{"compound": "beta-trisilicon tetranitride", "system": "C–vacancy complex (C_Si–Va_N), charge 0, spin 1/2, on the N site with 3 Si at a mean 1.73 Å, about Cs symmetry, nucleus: N with 1 C at 1.45 Å and 2 Si at 1.76 Å, 1.45 Å from the atom with the most spin", "method": "DFT-HSE06", "remark": "the sign means little, as η is near 1", "quadrupole coupling eQVzz/h of ¹⁴N [MHz]": -3.21, "field-gradient asymmetry η": 0.92}